First-principles data

hydrolysis of the Ge-Ge bond in GeH(OH)2-GeH3 (a cluster model of germanium) in aqueous solution, direct reaction in pure water with 3 more waters included explicitly, no intermediate adduct
functional: PBE0-D3(BJ)/SMD//B3LYP-D4
remark: this method missed its lab check
Gibbs energy of the reactant complex relative to the separated reactants (25 °C): 8.8 kJ/mol
Gibbs energy of the first transition state relative to the separated reactants (Ge-O forms, Ge-Ge breaks and H transfer, 25 °C): 139.5 kJ/mol
Gibbs energy of the intermediate relative to the separated reactants (with the bond broken and a new group on the center, 25 °C): 127.9 kJ/mol
Gibbs energy of the second transition state relative to the separated reactants (2 H transfers, 25 °C): 135.1 kJ/mol
Gibbs energy of the product complex relative to the separated reactants (25 °C): 16.5 kJ/mol

hydrolysis of the Si-O bond in SiF3-OB(OH)2 (a borosilicate glass cluster model) by water in aqueous solution, associative pathway in pure water, 3 extra explicit H2O
functional: ωB97M-V/C-PCM//B3LYP-D4
remark: this method missed its lab check
Gibbs energy of the reactant complex relative to the separated reactants (25 °C): 13.0 kJ/mol
Gibbs energy of the first transition state relative to the separated reactants (Si-O forms, 25 °C): 34.5 kJ/mol
Gibbs energy of the first intermediate relative to the separated reactants (adduct, 25 °C): 13.7 kJ/mol
Gibbs energy of the second intermediate relative to the separated reactants (adduct, 25 °C): 14.5 kJ/mol
Gibbs energy of the third transition state relative to the separated reactants (H transfer, 25 °C): 30.7 kJ/mol
Gibbs energy of the third intermediate relative to the separated reactants (adduct, 25 °C): 20.4 kJ/mol

the aqueous cleavage of the Si-O bond of Si(CH3)3-OSiH3 (a cluster model of a low-k organosilicate) by two HF, 3 further explicit waters, etchant at 1 mol/L, its parts already together, direct path with no adduct
functional: ωB97M-V/SMD//B3LYP-D4
remark: this method missed its lab check
Gibbs energy of the reactant complex relative to the separated reactants (25 °C): 27.8 kJ/mol
Gibbs energy of the transition state relative to the separated reactants (Si-F forms, Si-O breaks and 5 H transfers, 25 °C): 88.3 kJ/mol
Gibbs energy of the product complex relative to the separated reactants (25 °C): 16.5 kJ/mol

aqueous reaction of water with SiF3-NHSiH3 (a model cluster for silicon nitride) that breaks the Si–N bond with the help of H2PO4⁻, 1 M etchant, 3 more waters treated explicitly, associative channel
functional: PBE0-D3(BJ)/SMD//B3LYP-D4
remark: this method missed its lab check
Gibbs energy of the reactant complex relative to the separated reactants (25 °C): 17.3 kJ/mol
Gibbs energy of the first transition state relative to the separated reactants (Si-O forms and 3 H transfers, 25 °C): 21.5 kJ/mol
Gibbs energy of the first intermediate relative to the separated reactants (adduct, 25 °C): -13.8 kJ/mol
Gibbs energy of the second transition state relative to the separated reactants (H transfer, 25 °C): 7.5 kJ/mol
Gibbs energy of the second intermediate relative to the separated reactants (adduct, 25 °C): -18.4 kJ/mol
Gibbs energy of the third transition state relative to the separated reactants (Si-O forms, 25 °C): 6.2 kJ/mol

rupture of the Si–O bond of Si(OSiH3)F2-OSiH3 (a molecular model of SiO2) by F⁻-assisted water attack in aqueous medium, 1 M etchant, 3 more waters treated explicitly, associative channel
functional: r²SCAN-D4/SMD//B3LYP-D4
remark: this method missed its lab check
Gibbs energy of the reactant complex relative to the separated reactants (25 °C): 13.7 kJ/mol
Gibbs energy of the first transition state relative to the separated reactants (Si-O forms, 25 °C): 39.0 kJ/mol
Gibbs energy of the first intermediate relative to the separated reactants (adduct, 25 °C): -3.1 kJ/mol
Gibbs energy of the second transition state relative to the separated reactants (H transfer, 25 °C): 16.4 kJ/mol
Gibbs energy of the second intermediate relative to the separated reactants (adduct, 25 °C): 3.5 kJ/mol
Gibbs energy of the third transition state relative to the separated reactants (Si-O breaks and H transfer, 25 °C): 35.1 kJ/mol

aqueous cleavage of the Si-O bond of Si(OH)2-O in the ring Si(OH)2O(Si(OH)2O)3 (a cluster model of SiO2) by HF2⁻, 1 M etchant, 3 more waters treated explicitly, associative channel
functional: LC-ωPBE-D3(BJ)/SMD//B3LYP-D4
remark: this method missed its lab check
Gibbs energy of the reactant complex relative to the separated reactants (25 °C): -19.4 kJ/mol
Gibbs energy of the first transition state relative to the separated reactants (Si-F forms and H transfer, 25 °C): 32.8 kJ/mol
Gibbs energy of the first intermediate relative to the separated reactants (adduct, 25 °C): 5.5 kJ/mol
Gibbs energy of the second transition state relative to the separated reactants (H transfer, 25 °C): 17.8 kJ/mol
Gibbs energy of the second intermediate relative to the separated reactants (adduct, 25 °C): 14.8 kJ/mol
Gibbs energy of the third intermediate relative to the separated reactants (adduct, 25 °C): 20.1 kJ/mol

the aqueous cleavage of the Ga-O bond of Ga(OH)2(H2O)-OZn(OH)(H2O)2 (a cluster model of an oxide of In, Ga, Zn or Sn, such as IGZO or ITO) by HCl, 3 further explicit waters, etchant at 1 mol/L, its parts already together, a path on which the metal first binds the new group
functional: LC-ωPBE-D3(BJ)/SMD//B3LYP-D4
remark: this method missed its lab check; includes the metal's uptake of water; the metal may hold too few waters; forms with a further bridge, which can be much lower, were left out
Gibbs energy of the reactant complex relative to the separated reactants (25 °C): -55.1 kJ/mol
Gibbs energy of the first transition state relative to the separated reactants (Ga-Cl forms, 25 °C): -27.8 kJ/mol
Gibbs energy of the intermediate relative to the separated reactants (with the bond whole and a new group other than water on the metal, 25 °C): -50.5 kJ/mol
Gibbs energy of the second transition state relative to the separated reactants (Ga-O breaks, 25 °C): -15.4 kJ/mol
Gibbs energy of the product complex relative to the separated reactants (25 °C): -24.1 kJ/mol

the aqueous cleavage of the Zr-N bond of Zr(OH)3-NHZr(OH)3 (a cluster model of the oxidised surface of a nitride of Zr) by HF2⁻, 3 further explicit waters, etchant at 1 mol/L, a path on which the metal first binds the new group
functional: LC-ωPBE-D3(BJ)/SMD//B3LYP-D4
remark: this method missed its lab check; includes the metal's uptake of water; the metal may hold too few waters; forms with a further bridge, which can be much lower, were left out
Gibbs energy of the reactant complex relative to the separated reactants (25 °C): -100.0 kJ/mol
Gibbs energy of the first transition state relative to the separated reactants (Zr-F forms, 25 °C): -86.0 kJ/mol
Gibbs energy of the first intermediate relative to the separated reactants (with the bond whole and a new group other than water on the metal, 25 °C): -155.6 kJ/mol
Gibbs energy of the second transition state relative to the separated reactants (Zr-F forms, 25 °C): -133.2 kJ/mol
Gibbs energy of the second intermediate relative to the separated reactants (with the bond whole and a new group other than water on the metal, 25 °C): -209.7 kJ/mol
Gibbs energy of the product complex relative to the separated reactants (25 °C): -207.6 kJ/mol

the aqueous cleavage of the Si-Ge bond of Si(SiH3)2(OH)-GeH3 (a cluster model of SiGe) by HF2⁻, 3 further explicit waters, etchant at 1 mol/L, associative path
functional: ωB97M-V/SMD//B3LYP-D4
remark: this method missed its lab check
Gibbs energy of the reactant complex relative to the separated reactants (25 °C): 20.9 kJ/mol
Gibbs energy of the first transition state relative to the separated reactants (Si-F forms and 2 H transfers, 25 °C): 49.3 kJ/mol
Gibbs energy of the first intermediate relative to the separated reactants (adduct, 25 °C): 36.2 kJ/mol
Gibbs energy of the second intermediate relative to the separated reactants (with the bond broken and a new group on the center, 25 °C): 42.3 kJ/mol
Gibbs energy of the product complex relative to the separated reactants (25 °C): -78.8 kJ/mol

aqueous cleavage of the Si-Si bond of SiH3-SiH3 (a cluster model of silicon) by water (helped by F⁻), 3 more waters included explicitly, 1 mol dm⁻³ etchant, proceeds directly with no adduct
functional: r²SCAN-D4/SMD//B3LYP-D4
remark: this method missed its lab check
Gibbs energy of the reactant complex relative to the separated reactants (25 °C): 27.9 kJ/mol
Gibbs energy of the intermediate relative to the separated reactants (with the bond broken and a new group on the center, 25 °C): 81.8 kJ/mol
Gibbs energy of the second transition state relative to the separated reactants (3 H transfers, 25 °C): 76.7 kJ/mol
Gibbs energy of the product complex relative to the separated reactants (25 °C): -49.2 kJ/mol

Si-N bond-breaking step for H-rich SiN_x:H or polysilazane (cluster model SiH3-NHSiH3) reacting with H3PO4 in water, 3 more waters included explicitly, 1 mol dm⁻³ etchant, proceeds directly with no adduct
functional: ωB97M-V/C-PCM//B3LYP-D4
remark: this method missed its lab check
Gibbs energy of the reactant complex relative to the separated reactants (25 °C): 28.1 kJ/mol
Gibbs energy of the transition state relative to the separated reactants (Si-O forms and Si-N breaks, 25 °C): 55.3 kJ/mol
Gibbs energy of the product complex relative to the separated reactants (25 °C): -24.1 kJ/mol

the aqueous cleavage of the Ti-N bond of TiF3-NH2 (a cluster model of the oxidised surface of a nitride of Ti) by F⁻, 3 further explicit waters, etchant at 1 mol/L, a path on which the metal first binds the new group
functional: DLPNO-CCSD(T)/CBS//B3LYP-D4 plus ωB97M-V/SMD solvation
remark: this method missed its lab check; includes the metal's uptake of water; the metal may hold too few waters
Gibbs energy of the reactant complex relative to the separated reactants (25 °C): -109.2 kJ/mol
Gibbs energy of the first transition state relative to the separated reactants (Ti-F forms, 25 °C): -60.7 kJ/mol
Gibbs energy of the intermediate relative to the separated reactants (with the bond whole and a new group other than water on the metal, 25 °C): -133.5 kJ/mol
Gibbs energy of the second transition state relative to the separated reactants (Ti-N breaks, 25 °C): -90.6 kJ/mol
Gibbs energy of the product complex relative to the separated reactants (25 °C): -139.6 kJ/mol

Ge–O bond-breaking reaction in aqueous OH⁻ etching of SiGe oxide, modeled by the Ge(OH)3-OSi(OH)3 cluster, 1 M etchant, 3 more waters treated explicitly, associative channel
functional: ωB97M-V/SMD//B3LYP-D4
remark: this method missed its lab check
Gibbs energy of the reactant complex relative to the separated reactants (25 °C): -27.5 kJ/mol
Gibbs energy of the first transition state relative to the separated reactants (Ge-O forms and H transfer, 25 °C): -13.0 kJ/mol
Gibbs energy of the intermediate relative to the separated reactants (adduct, 25 °C): -38.0 kJ/mol
Gibbs energy of the second transition state relative to the separated reactants (Ge-O breaks, 25 °C): -6.6 kJ/mol
Gibbs energy of the product complex relative to the separated reactants (25 °C): -17.3 kJ/mol

the aqueous cleavage of the Si-O bond of Si(OSiH3)(OH)2-OSiH3 (a cluster model of SiO2) by NH2O⁻, 3 further explicit waters, etchant at 1 mol/L, associative path
functional: PBE0-D3(BJ)/SMD//B3LYP-D4
remark: this method missed its lab check
Gibbs energy of the reactant complex relative to the separated reactants (25 °C): -30.0 kJ/mol
Gibbs energy of the first transition state relative to the separated reactants (Si-O forms, 25 °C): 25.4 kJ/mol
Gibbs energy of the intermediate relative to the separated reactants (adduct, 25 °C): 3.1 kJ/mol
Gibbs energy of the second transition state relative to the separated reactants (Si-O breaks, 25 °C): 36.2 kJ/mol
Gibbs energy of the product complex relative to the separated reactants (25 °C): -14.0 kJ/mol

the aqueous cleavage of the Sn-O bond of Sn(OH)3-OSn(OH)3 (a cluster model of SnO2) by OH⁻, 1 further explicit water, etchant at 1 mol/L, hydrolysis
functional: LC-ωPBE-D3(BJ)/SMD//B3LYP-D4
remark: this method missed its lab check; includes the metal's uptake of water; the metal may hold too few waters; with so few waters the separated reactants lie too high, so the etchant seems too reactive; forms with a further bridge, which can be much lower, were left out
Gibbs energy of the reactant complex relative to the separated reactants (25 °C): -130.7 kJ/mol
Gibbs energy of the transition state relative to the separated reactants (Sn-O breaks, 25 °C): -85.0 kJ/mol
Gibbs energy of the product complex relative to the separated reactants (25 °C): -89.4 kJ/mol

reaction Si(OH)3-OSn(OH)3 + HF (aqueous Si–O cleavage, Sn silicate cluster model), 1 M etchant, 3 more waters treated explicitly, associative channel
functional: ωB97M-V/SMD//B3LYP-D4
remark: this method missed its lab check; includes the metal's uptake of water; the metal may hold too few waters; forms with a further bridge, which can be much lower, were left out
Gibbs energy of the reactant complex relative to the separated reactants (25 °C): -42.7 kJ/mol
Gibbs energy of the first transition state relative to the separated reactants (Si-F forms, 25 °C): 14.9 kJ/mol
Gibbs energy of the intermediate relative to the separated reactants (adduct, 25 °C): -39.1 kJ/mol
Gibbs energy of the second transition state relative to the separated reactants (Si-O breaks, 25 °C): -21.4 kJ/mol
Gibbs energy of the product complex relative to the separated reactants (25 °C): -36.2 kJ/mol

the aqueous cleavage of the Hf-O bond of Hf(OH)3-OHf(OH)3 (a cluster model of HfO2) by HBr, 3 further explicit waters, etchant at 1 mol/L, its parts already together, a path on which the metal first binds the new group
functional: LC-ωPBE-D3(BJ)/SMD//B3LYP-D4
remark: this method missed its lab check; includes the metal's uptake of water; the metal may hold too few waters; forms with a further bridge, which can be much lower, were left out
Gibbs energy of the reactant complex relative to the separated reactants (25 °C): -110.1 kJ/mol
Gibbs energy of the first transition state relative to the separated reactants (Hf-Br forms, 25 °C): -86.4 kJ/mol
Gibbs energy of the intermediate relative to the separated reactants (with the bond whole and a new group other than water on the metal, 25 °C): -133.2 kJ/mol
Gibbs energy of the second transition state relative to the separated reactants (Hf-O breaks, 25 °C): -75.5 kJ/mol
Gibbs energy of the product complex relative to the separated reactants (25 °C): -94.2 kJ/mol

H3PO4-induced splitting of MoO2(OH)-OMoO2OH (MoO3 model cluster) at its Mo–O bond under aqueous conditions, 3 added explicit waters, c(etchant) = 1 mol/L, via initial addition of the new group to the metal
functional: PBE0-D3(BJ)/SMD//B3LYP-D4
remark: this method missed its lab check; includes the metal's uptake of water; the metal may hold too few waters; forms with a further bridge, which can be much lower, were left out
Gibbs energy of the reactant complex relative to the separated reactants (25 °C): -17.6 kJ/mol
Gibbs energy of the first transition state relative to the separated reactants (Mo-O forms, 25 °C): 2.1 kJ/mol
Gibbs energy of the intermediate relative to the separated reactants (with the bond whole and a new group other than water on the metal, 25 °C): -6.0 kJ/mol
Gibbs energy of the second transition state relative to the separated reactants (Mo-O breaks, 25 °C): 10.8 kJ/mol
Gibbs energy of the product complex relative to the separated reactants (25 °C): -3.1 kJ/mol

HF2⁻-induced splitting of the Ga–O bond in a water-solvated gallium silicate cluster (Ga(OH)2(H2O)-OSi(OH)3), 3 added explicit waters, c(etchant) = 1 mol/L, via initial addition of the new group to the metal
functional: PBE0-D3(BJ)/SMD//B3LYP-D4
remark: this method missed its lab check; includes the metal's uptake of water; the metal may hold too few waters; forms with a further bridge, which can be much lower, were left out
Gibbs energy of the reactant complex relative to the separated reactants (25 °C): -23.7 kJ/mol
Gibbs energy of the first transition state relative to the separated reactants (Ga-F forms and H transfer, 25 °C): 3.0 kJ/mol
Gibbs energy of the first intermediate relative to the separated reactants (with the bond whole and a new group other than water on the metal, 25 °C): -41.2 kJ/mol
Gibbs energy of the second transition state relative to the separated reactants (Ga-F forms, 25 °C): -4.2 kJ/mol
Gibbs energy of the second intermediate relative to the separated reactants (with the bond whole and a new group other than water on the metal, 25 °C): -40.4 kJ/mol
Gibbs energy of the third transition state relative to the separated reactants (H transfer, 25 °C): -9.7 kJ/mol

the aqueous cleavage of the Si-N bond of Si(NH2)3-NHBH2 (a cluster model of SiBN) by water, 3 further explicit waters, in pure water, associative path
functional: PBE0-D3(BJ)/SMD//B3LYP-D4
remark: this method missed its lab check
Gibbs energy of the reactant complex relative to the separated reactants (25 °C): 5.3 kJ/mol
Gibbs energy of the first transition state relative to the separated reactants (Si-O forms, 25 °C): 71.6 kJ/mol
Gibbs energy of the first intermediate relative to the separated reactants (adduct, 25 °C): -14.9 kJ/mol
Gibbs energy of the second transition state relative to the separated reactants (Si-O forms and H transfer, 25 °C): 68.4 kJ/mol
Gibbs energy of the second intermediate relative to the separated reactants (adduct, 25 °C): -11.1 kJ/mol
Gibbs energy of the third transition state relative to the separated reactants (Si-N breaks and H transfer, 25 °C): 64.1 kJ/mol

breaking of the Si-N bond of the SiN_x model cluster Si(OH)3-NH2 by the HF/H3O⁺ pair in water, explicit solvation by 3 extra waters, 1 molar etchant in preassociated form, associative channel
functional: LC-ωPBE-D3(BJ)/SMD//B3LYP-D4
remark: this method missed its lab check
Gibbs energy of the reactant complex relative to the separated reactants (25 °C): -20.3 kJ/mol
Gibbs energy of the first transition state relative to the separated reactants (Si-F forms and H transfer, 25 °C): -7.5 kJ/mol
Gibbs energy of the intermediate relative to the separated reactants (adduct, 25 °C): -55.5 kJ/mol
Gibbs energy of the second transition state relative to the separated reactants (Si-N breaks and H transfer, 25 °C): -23.1 kJ/mol
Gibbs energy of the product complex relative to the separated reactants (25 °C): -97.9 kJ/mol

breaking of the Si-O bond in Si(OH)3-OH with HF2⁻ as the aqueous etching species, no further explicit waters, etchant at 1 mol/L, associative path
functional: LC-ωPBE-D3(BJ)/SMD//B3LYP-D4
remark: this method missed its lab check; with so few waters the separated reactants lie too high, so the etchant seems too reactive
Gibbs energy of the reactant complex relative to the separated reactants (25 °C): -2.4 kJ/mol
Gibbs energy of the first transition state relative to the separated reactants (Si-F forms, 25 °C): 37.7 kJ/mol
Gibbs energy of the intermediate relative to the separated reactants (adduct, 25 °C): 17.6 kJ/mol
Gibbs energy of the second transition state relative to the separated reactants (Si-O breaks and H transfer, 25 °C): 28.0 kJ/mol
Gibbs energy of the product complex relative to the separated reactants (25 °C): -18.8 kJ/mol

aqueous cleavage of the Sn-O bond of Sn(OH)3-OGa(OH)2(H2O) (a cluster model of an oxide of In, Ga, Zn or Sn, such as IGZO or ITO) by HF, 3 added explicit waters, c(etchant) = 1 mol/L, via initial addition of the new group to the metal
functional: r²SCAN-D4/SMD//B3LYP-D4
remark: this method missed its lab check; includes the metal's uptake of water; the metal may hold too few waters; forms with a further bridge, which can be much lower, were left out
Gibbs energy of the reactant complex relative to the separated reactants (25 °C): -75.8 kJ/mol
Gibbs energy of the first transition state relative to the separated reactants (Sn-F forms, 25 °C): -33.6 kJ/mol
Gibbs energy of the intermediate relative to the separated reactants (with the bond whole and a new group other than water on the metal, 25 °C): -101.5 kJ/mol
Gibbs energy of the second transition state relative to the separated reactants (Sn-O breaks, 25 °C): -49.6 kJ/mol
Gibbs energy of the product complex relative to the separated reactants (25 °C): -91.5 kJ/mol

the aqueous cleavage of the Al-N bond of Al(OH)2(H2O)-NHAl(OH)2(H2O) (a cluster model of AlN) by HF, 3 further explicit waters, etchant at 1 mol/L, a path on which the metal first binds the new group
functional: DLPNO-CCSD(T)/CBS//B3LYP-D4 plus ωB97M-V/SMD solvation
remark: this method missed its lab check; includes the metal's uptake of water; the metal may hold too few waters; forms with a further bridge, which can be much lower, were left out
Gibbs energy of the reactant complex relative to the separated reactants (25 °C): 1.4 kJ/mol
Gibbs energy of the first transition state relative to the separated reactants (Al-F forms and H transfer, 25 °C): 20.0 kJ/mol
Gibbs energy of the intermediate relative to the separated reactants (with the bond whole and a new group other than water on the metal, 25 °C): -41.8 kJ/mol
Gibbs energy of the second transition state relative to the separated reactants (Al-N breaks, 25 °C): 5.2 kJ/mol
Gibbs energy of the product complex relative to the separated reactants (25 °C): -80.3 kJ/mol

SiF3–CH3 + H3O⁺(aq) (Si–C acid hydrolysis, low-k OSG cluster model), 1 further explicit water, etchant at 1 mol/L, associative path
functional: ωB97M-V/SMD//B3LYP-D4
remark: this method missed its lab check; with so few waters the separated reactants lie too high, so the etchant seems too reactive
Gibbs energy of the reactant complex relative to the separated reactants (25 °C): 35.6 kJ/mol
Gibbs energy of the intermediate relative to the separated reactants (adduct, 25 °C): 76.7 kJ/mol
Gibbs energy of the second transition state relative to the separated reactants (Si-O forms, Si-C breaks and H transfer, 25 °C): 202.7 kJ/mol

aqueous cleavage of the Si-N bond of Si(SiH3)(NH2)2-NHSiH3 (a cluster model of silicon-rich nitride) by F⁻, 1 M etchant, 3 more waters treated explicitly, associative channel
functional: DLPNO-CCSD(T)/CBS//B3LYP-D4 plus ωB97M-V/SMD solvation
remark: this method missed its lab check
Gibbs energy of the reactant complex relative to the separated reactants (25 °C): 28.1 kJ/mol
Gibbs energy of the first transition state relative to the separated reactants (Si-F forms, 25 °C): 67.4 kJ/mol
Gibbs energy of the first intermediate relative to the separated reactants (adduct, 25 °C): 39.0 kJ/mol
Gibbs energy of the second intermediate relative to the separated reactants (adduct, 25 °C): 73.3 kJ/mol
Gibbs energy of the product complex relative to the separated reactants (25 °C): 18.7 kJ/mol

the aqueous cleavage of the Nb-O bond of NbO(OH)2-ONbO(OH)2 (a cluster model of Nb2O5) by OH⁻, 3 further explicit waters, etchant at 1 mol/L, hydrolysis
functional: PBE0-D3(BJ)/SMD//B3LYP-D4
remark: this method missed its lab check; includes the metal's uptake of water; the metal may hold too few waters; forms with a further bridge, which can be much lower, were left out
Gibbs energy of the reactant complex relative to the separated reactants (25 °C): -62.1 kJ/mol
Gibbs energy of the transition state relative to the separated reactants (Nb-O breaks, 25 °C): -17.9 kJ/mol
Gibbs energy of the product complex relative to the separated reactants (25 °C): -25.7 kJ/mol

SiH3-Br + H3O⁺(aq) (acid hydrolysis, Si–Br cleavage), 1 M etchant, 3 more waters treated explicitly, associative channel
functional: ωB97M-V/SMD//B3LYP-D4
remark: this method missed its lab check; probably too high, as the hydronium must stay beside the bond
Gibbs energy of the reactant complex relative to the separated reactants (25 °C): 32.4 kJ/mol
Gibbs energy of the intermediate relative to the separated reactants (adduct, 25 °C): 44.6 kJ/mol
Gibbs energy of the second transition state relative to the separated reactants (Si-Br breaks and H transfer, 25 °C): 52.5 kJ/mol
Gibbs energy of the product complex relative to the separated reactants (25 °C): 36.7 kJ/mol

Si–Si scission by H2O(l) at SiH(OH)-Si in a Si(100) cluster model (edge site, H-terminated Si10 cage), direct reaction in pure water with 3 more waters included explicitly, no intermediate adduct
functional: ωB97M-V/SMD//B3LYP-D4
remark: this method missed its lab check
Gibbs energy of the reactant complex relative to the separated reactants (25 °C): 12.3 kJ/mol
Gibbs energy of the first transition state relative to the separated reactants (Si-O forms, Si-Si breaks and 2 H transfers, 25 °C): 75.6 kJ/mol
Gibbs energy of the intermediate relative to the separated reactants (with the bond broken and a new group on the center, 25 °C): 70.0 kJ/mol
Gibbs energy of the second transition state relative to the separated reactants (2 H transfers, 25 °C): 78.9 kJ/mol
Gibbs energy of the product complex relative to the separated reactants (25 °C): -66.2 kJ/mol

HCl-induced splitting of In(OH)2(H2O)-OIn(OH)2(H2O) (In2O3 model cluster) at its In–O bond under aqueous conditions, 3 more waters included explicitly, 1 mol dm⁻³ etchant with its components already associated, metal first takes up the new ligand
functional: ωB97M-V/C-PCM//B3LYP-D4
remark: this method missed its lab check; includes the metal's uptake of water; the metal may hold too few waters; forms with a further bridge, which can be much lower, were left out
Gibbs energy of the reactant complex relative to the separated reactants (25 °C): -97.3 kJ/mol
Gibbs energy of the first transition state relative to the separated reactants (In-Cl forms, 25 °C): -84.4 kJ/mol
Gibbs energy of the intermediate relative to the separated reactants (with the bond whole and a new group other than water on the metal, 25 °C): -134.1 kJ/mol
Gibbs energy of the second transition state relative to the separated reactants (In-O breaks and H transfer, 25 °C): -96.6 kJ/mol
Gibbs energy of the product complex relative to the separated reactants (25 °C): -95.3 kJ/mol

B-O bond cleavage in B(OH)F-OSi(OH)3 (a borosilicate glass cluster model) by HF with H3O⁺ in aqueous solution, explicit solvation by 3 extra waters, 1 molar etchant in preassociated form, associative channel
functional: r²SCAN-D4/SMD//B3LYP-D4
remark: this method missed its lab check
Gibbs energy of the reactant complex relative to the separated reactants (25 °C): 17.6 kJ/mol
Gibbs energy of the first transition state relative to the separated reactants (B-F forms and H transfer, 25 °C): 29.2 kJ/mol
Gibbs energy of the first intermediate relative to the separated reactants (adduct, 25 °C): 1.8 kJ/mol
Gibbs energy of the second transition state relative to the separated reactants (H transfer, 25 °C): 7.9 kJ/mol
Gibbs energy of the second intermediate relative to the separated reactants (adduct, 25 °C): 6.9 kJ/mol
Gibbs energy of the product complex relative to the separated reactants (25 °C): -4.5 kJ/mol

the aqueous cleavage of the Si-Si bond of Si(OH)3-SiH2BH3⁻ (a cluster model of boron-doped silicon) by F⁻, 3 further explicit waters, etchant at 1 mol/L, associative path
functional: ωB97M-V/C-PCM//B3LYP-D4
remark: this method missed its lab check; continuum solvation is poor at so high a charge
Gibbs energy of the reactant complex relative to the separated reactants (25 °C): 21.5 kJ/mol
Gibbs energy of the first transition state relative to the separated reactants (Si-F forms, 25 °C): 57.5 kJ/mol
Gibbs energy of the intermediate relative to the separated reactants (adduct, 25 °C): 48.0 kJ/mol
Gibbs energy of the second transition state relative to the separated reactants (Si-Si breaks and H transfer, 25 °C): 107.3 kJ/mol
Gibbs energy of the product complex relative to the separated reactants (25 °C): -86.4 kJ/mol